YSi2TaSe8 (space group I-4m2); PBEsol (remark: without LO-TO splitting); highest zone-center phonon: 484 cm⁻¹
NiPtAl2 (space group P4/mmm), -1.6% strain applied along the [001] axis; GAM (remark: without LO-TO splitting); highest zone-center phonon: 352 cm⁻¹
caesium tellurate (space group I-42m), fixed Rb2TeO4 cell; LDA (remark: without LO-TO splitting); highest zone-center phonon: 808 cm⁻¹
CdMgS2 (space group Pmn21), +2.4% strain applied along the [001] axis; r2SCAN (remark: without LO-TO splitting); highest zone-center phonon: 350 cm⁻¹